DFT results

With r2SCAN, we obtain for a neutral Er vacancy (VEr) in ErPd₂Si (space group Pnma, no. 62) (erbium-rich environment) a formation enthalpy of 3.6 eV.

With r2SCAN, we obtain for a neutral In vacancy in InF3 (space group R-3c) (In-rich) a formation enthalpy of 14.3 eV.

Calculations on a neutral O vacancy in La3YO6 (space group Ia-3) (O-rich) with r2SCAN yield a formation enthalpy of 6.5 eV.

With r2SCAN, we obtain for a neutral Al vacancy (VAl) in Al₅Co₂ (space group P6₃/mmc, no. 194) (Wyckoff 12k, frac. coords. 0.19 0.39 0.06, μ_Al at the Al-rich limit) (remark: ends as Co on Al's site beside a vacancy of Co) a formation enthalpy of 1.8 eV.

Calculations on a neutral Al vacancy (VAl) in chalcopyrite AgAlSe₂ (aluminum-rich environment) with r2SCAN yield a formation enthalpy of 5.0 eV.

Calculations on a neutral Co vacancy (VCo) in Co₂O₅Sr₂ (space group Ima2, no. 46) (Wyckoff position 4a at (0, 0, 0.5), Co-rich limit) with r2SCAN+U yield a formation enthalpy of 2.7 eV.

With r2SCAN+U, we obtain for a neutral O vacancy (VO) in monazite-type CrLaO₄ (4e site (0.34, 0.61, 0.01), under O-rich conditions) a formation enthalpy of 2.6 eV.

With r2SCAN, we obtain for a neutral Fe vacancy (VFe) in FeGe₃Pr (space group I4mm, no. 107) (iron-rich environment) a formation enthalpy of 1.1 eV.